Calculated properties

Crystal	Case	Functional	Remark	Result
α-cristobalite SiO2(101) at a hydroxyl coverage of 4.9 nm⁻² (one OH per silanol Si)	reaction O-H* + SnMe(NMe2)3 → O-SnMe(NMe2)2* + HNMe2 (first ligand exchange), 1.63 nm² cell	transition-state theory on HSE06-D3(BJ)//r2SCAN+rVV10	r2SCAN+rVV10 missed its lab check on barriers; a barrierless path may exist	lg(k/s⁻¹) for passage over the barrier from the adsorbed state at 100 °C 10.4; lg(k/s⁻¹) for passage over the barrier from the adsorbed state at 200 °C 10.7; lg(k/s⁻¹) for passage over the barrier from the adsorbed state at 300 °C 10.9; lg(k/s⁻¹) for passage over the barrier from the adsorbed state at 400 °C 11.0
β-Si3N4(0001) slab capped with 6.0 NH2/nm² and 6.0 NH/nm²	etch step (*N)2(*NH)SiCl + HF(g) + H2O(g) → (*N)2(*NH)SiF + HCl(g) + H2O(g) (HF replacing Cl, with H2O as the proton's relay), 1.50 nm² cell	transition-state theory on rev-vdW-DF2//r2SCAN+rVV10	r2SCAN+rVV10 missed its lab check on barriers; a higher saddle may lie on the way	log10 of the rate constant in s⁻¹ for passage from the adsorbed state through the TS at 25 °C -15.9; log10 of the rate constant in s⁻¹ for passage from the adsorbed state through the TS at 250 °C -3.1; log10 of the rate constant in s⁻¹ for passage from the adsorbed state through the TS at 600 °C 3.7